{"compound": "Fe2Co2Al", "space_group": "R-3m", "system": "(0001) surface, 12.3 Å film", "method": "TM", "net magnetic moment μ [μ_B/atom]": 1.63}
{"compound": "As1 Ba1 F1 Mg1", "system": "film, in (100) orientation,, slab thickness of about 11 Å, indexed in the ordered cell, As atoms nearest the surface replaced with P", "method": "HISS", "E_vac − E_VBM [eV]": 4.17}
{"compound": "Ge2 Hf1 Ni2", "space_group": "I4/mmm, No. 139", "system": "(100)-oriented surface, 7.6 Å thick layer", "method": "TASK", "calculated electronic band gap [eV]": 0.00}
{"compound": "Al3 Co2 Mn1", "space_group": "P4/mmm, No. 123", "method": "HSE06 hybrid DFT", "net magnetic moment μ [μ_B/atom]": 0.75}
{"compound": "Au1 Ga1", "system": "film, in (10-10) orientation,, thickness ≈ 10 Å, Pb substituted for the outermost Ga", "method": "DFT (PBEsol)", "average nearest-neighbor distance [angstrom]": 2.631, "vertical height h between the lowest and highest atoms [angstrom]": 9.582, "substituent–host NN distance in the slab [angstrom]": 2.892}
{"compound": "Cu1 In1 Nb1 Rh1", "space_group": "F-43m, No. 216", "system": "vanadium incorporated on the niobium sublattice, site fraction 1/8", "method": "AM05", "remark": "doubtful: it includes the strain energy of another functional's geometry", "substitution energy [eV]": 0.56}
{"compound": "Ga1 Na1 Te2", "space_group": "I-42d, No. 122", "system": "bismuth incorporated on the tellurium sublattice, site fraction 1/16", "method": "SOGGA", "remark": "doubtful: it relaxed to a cell whose proportions differ from the given one's by over 8%", "calculated largest energy gap near the Fermi level [eV]": 0.733, "calculated energy separation between the highest filled and lowest empty states [eV]": 0.000}
{"compound": "Ir3 Ru3 V2", "space_group": "P-6m2, No. 187", "system": "platinum incorporated on the iridium sublattice, site fraction 1/9", "method": "PET-OMAD-S (machine-learned potential)", "substitution energy [eV]": 0.02}